Crystal & System & Functional & Remark & ⁷¹Ga QCC (C_Q) [MHz] & EFG tensor asymmetry \\
\hline
InGaZnO4 in a low-density amorphous state at 4.75 g/cm³ & Ga atom (bonded to 4 O; 2.45 Å from the defect) at interstitial H (charge +1; as a hydroxyl; nearest metals Ga at 2.4 Å, In at 2.7 Å, Ga at 3.3 Å, Zn at 3.5 Å and Ga at 3.7 Å) & r2SCAN & such values missed their lab check; a learned potential made the glass & 10.5 & 0.81 \\